We ran DD-RSH-CAM on a La dopant on a Ti site in tetragonal BaTiO₃ (remark: the perfect host is probably unstable at 0 K; this method missed its lab check on levels) and found that its emission bandwidth at 300 K for electron capture by a center of charge 0 is 0.72 eV.

When interstitial Cr in alpha-Si3N4 [P31c] is calculated with DD-RSH-CAM (remark: a lower state may be missing; this method missed its lab check on levels), the emission bandwidth at 300 K for electron capture by a center of charge +2 is 0.71 eV.

We ran DD-RSH-CAM on a Hf dopant on a Nb site in B-Nb₂O₅ [C2/c] (remark: this method missed its lab check on levels) and found that its emission bandwidth at 300 K for electron capture by a center of charge 0 is 0.80 eV.

When a Cr dopant on a Mo site in 3R-MoS₂ [R3m] is calculated with HSE (remark: this method missed its lab check on levels), the FWHM at 300 K of the luminescence from hole capture by a centre of charge -1 is 0.21 eV.

We ran DD-RSH-CAM on the Cu interstitial in sapphire (Al₂O₃) (remark: a lower state may be missing; the carriers may be the host's own; this method missed its lab check on levels) and found that its emission bandwidth at 300 K for electron capture by a center of charge +2 is 0.92 eV.

We ran DD-RSH-CAM on Ti on In's site in InAl7N8 [Cm] (an ordered alloy) (remark: this method missed its lab check on levels) and found that its FWHM at 300 K of the luminescence from hole capture by a centre of charge 0 is 0.70 eV.

We ran HSE on a Cu dopant on a Zn site in ZnSe (remark: this method missed its lab check on levels) and found that its emission bandwidth at 300 K for electron capture by a center of charge 0 is 0.25 eV.

We ran DD-RSH-CAM on a Bi dopant on a Ga site in CuAu-I GaAlAs₂ (chemically ordered alloy) and found that its emission bandwidth at 300 K for electron capture by a center of charge +1 is 0.22 eV.

We ran DD-RSH-CAM on a Cl dopant on an O site in Y₃Al₅O₁₂ garnet (remark: a lower state may be missing; a charge may not be stable; this method missed its lab check on levels) and found that its FWHM at 300 K of the luminescence from hole capture by a centre of charge 0 is 0.66 eV.

We ran HSE on a Sn dopant on a Se site in 2H-MoSe₂ and found that its emission bandwidth at 300 K for electron capture by a center of charge 0 is 0.20 eV.

We ran HSE on a Na dopant on a Si site in 3C-SiC [F-43m] and found that its FWHM at 300 K of the luminescence from hole capture by a centre of charge -1 is 0.40 eV.

When Ru on Zr's site in ZrO2 [Pca21] is calculated with HSE, the emission bandwidth at 300 K for electron capture by a center of charge 0 is 0.66 eV.